Simulation summary

- gamma-TaNO: r²SCAN-L ΔE relative to P21/c 44.45 meV per atom